| Crystal | Space group | Case | Theory | Remark | FWHM at 0 K of the luminescence from hole capture by a centre of charge +1 [eV] |
|---|---|---|---|---|---|
| hexagonal La2O3 | P-3m1 | Sb on La's site, net spin 0 μB at charge +2 and 1 μB at charge +1, in a metastable form at charge +2 | hybrid DFT (HSE06) | one charge is never the lowest (negative U); the host also self-traps holes; such values missed their lab check | 0.44 |